Computed values

Rb₂B₂P₂O₉ (space group P-1) | DFT (r2SCAN) | hole effective mass at 5° from the b axis 4.6 mₑ | effective mass of holes at 19° to the bc-plane normal 6.6 mₑ | hole effective mass at 2° from the normal to the ab plane 47 mₑ
KHg(SCN)₃ (space group P2₁/m) | DFT (r2SCAN) | b-axis hole effective mass 1.9 mₑ | hole effective mass at 11° from the normal to the ab plane 2.9 mₑ | hole effective mass at 11° from the a axis 6.2 mₑ
SnGeS₂ (space group P2₁/m) | r2SCAN+rVV10 | b-axis hole effective mass 0.41 mₑ | [101] hole mass 0.76 mₑ | hole effective mass at 22° from the a axis 1.1 mₑ
NaCa₃RuO₆ (space group R-3c) | DFT (r2SCAN) | in-plane (ab) hole effective mass 3.5 mₑ | hole effective mass along c 9.4 mₑ
C₂₇H₂₈AsI₂PPd (space group P1) | r2SCAN+rVV10 | m_h* (3° from c) 2.3 mₑ | hole effective mass at 22° from [110] 17 mₑ
CsAlSnF₆ (space group Cm) | DFT (r2SCAN) | m*_h,a 1.6 mₑ | b-axis hole effective mass 1.7 mₑ
TcSe₃O₄ (space group Pm) | r2SCAN+rVV10 | hole effective mass along c 0.73 mₑ | b-axis hole effective mass 1.3 mₑ | hole effective mass perpendicular to the bc plane 40 mₑ
Li₃CoH₆ (space group C2/m) | DFT (r2SCAN) | hole effective mass at 11° from the normal to the ab plane 21 mₑ | b-axis hole effective mass 32 mₑ | hole effective mass at 11° from the a axis 32 mₑ
Sr2Pt3O8 (space group C2/m) | DFT (r2SCAN) | hole effective mass at 9° from the a axis 2.0 mₑ | b-axis hole effective mass 5.3 mₑ | hole effective mass at 9° from the normal to the ab plane 5.9 mₑ
C₁₄H₁₃AgBF₄N₅ (space group P-1) | r2SCAN+rVV10 | m_h* (2° from c) 9.2 mₑ | effective mass of holes at 4° to the bc-plane normal 50 mₑ
AgSeCl4 (space group C2/c) | r2SCAN+rVV10 | hole effective mass at 3° from the normal to the ab plane 0.52 mₑ | hole effective mass at 3° from the a axis 2.5 mₑ
Ag2PdAuCl6 (space group P1) | r2SCAN+rVV10 | hole effective mass at 2° from [01−1] 3.2 mₑ | effective mass of holes at 18° to the bc-plane normal 13 mₑ | hole effective mass at 4° from [111] 38 mₑ
NaYIn2Br6 (space group R3) | r2SCAN+rVV10 | in-plane (ab) hole effective mass 4.4 mₑ | hole effective mass along c 1.9 mₑ
RbGeVBr₆ (space group P312) | r2SCAN+U+rVV10 | in-plane (ab) hole effective mass 2.7 mₑ | hole effective mass along c 17 mₑ
C₆H₈N₂O₂S₂ (space group P2₁/c) | r2SCAN+rVV10 | b-axis hole effective mass 1.0 mₑ | m*_h,a 6.3 mₑ
BaSeS (space group Cmcm) | r2SCAN+rVV10 | hole effective mass along c 0.38 mₑ | b-axis hole effective mass 0.91 mₑ | m*_h,a 3.4 mₑ
C3H6N7NaO2 (space group C2/c) | r2SCAN+rVV10 | hole effective mass along c 1.6 mₑ
WO(AsO₄) (space group C2/c) | r2SCAN+U | b-axis hole effective mass 3.8 mₑ | hole effective mass at 9° from the a axis 4.1 mₑ | hole effective mass at 9° from the normal to the ab plane 26 mₑ
Tl₂SrVCl₆ (space group R-3) | r2SCAN+U+rVV10 | in-plane (ab) hole effective mass 19 mₑ | hole effective mass along c 13 mₑ
CuVO₃ (space group Cm) | DFT (r2SCAN) | hole effective mass perpendicular to the bc plane 1.9 mₑ | b-axis hole effective mass 2.8 mₑ | hole effective mass along c 5.5 mₑ
Fr₂SiS₃ (space group C2/m) | r2SCAN+rVV10 | hole effective mass at 4° from the a axis 3.7 mₑ | b-axis hole effective mass 5.1 mₑ | hole effective mass at 4° from the normal to the ab plane 14 mₑ
CaSb₂O₄ (space group C2/m) | r2SCAN+rVV10 | b-axis hole effective mass 0.72 mₑ | hole effective mass at 8° from the normal to the ab plane 2.0 mₑ | hole effective mass at 8° from the a axis 4.1 mₑ
C₁₈H₁₄N₂ (space group Pc) | r2SCAN+rVV10 | b-axis hole effective mass 3.0 mₑ | hole effective mass along c 4.3 mₑ
PaOTeI (space group R3m) | r2SCAN+rVV10 | in-plane (ab) hole effective mass 0.75 mₑ | hole effective mass along c 3.3 mₑ